Calculated properties

- titanium nitride, uniaxial [001] strain of -1%: rSCAN N(E) within ~0.2 eV of EF 0.402 states/eV per atom, mean Fermi velocity ⟨vF⟩ 7.380 10⁵ m/s, strain energy Es 1.885 meV/atom, uniaxial stress σ (positive in tension) -6.168 GPa
- IrO2, sheet, +2% biaxial strain in its plane: r²SCAN+SOC N(E) within ~0.2 eV of EF 0.981 states/eV per atom, mean in-plane stress (σxx + σyy)/2 (negative in compression) 3.958 N/m
- Sn3Si2C3 (space group Pm): PBEsol N(E) within ~0.2 eV of EF 0.066 states/eV per atom
- SnSeTe, ultrathin sheet, in the unit cell of MoSeTe: RPBE (remark: doubtful) N(E) within ~0.2 eV of EF 0.552 states/eV per atom
- Sn8AuAg (space group C222, orthorhombic): PBE N(E) within ~0.2 eV of EF 0.462 states/eV per atom
- HfZrNi6 (space group P-6m2): r²SCAN+rVV10 N(E) within ~0.2 eV of EF 0.233 states/eV per atom
- Ta2NbGe6 (space group C222): rSCAN N(E) within ~0.2 eV of EF 0.375 states/eV per atom
- ordered Ti0.5Zr0.5N (space group P-6m2, hexagonal): PBE N(E) within ~0.2 eV of EF 0.295 states/eV per atom, mean Fermi velocity ⟨vF⟩ 4.775 10⁵ m/s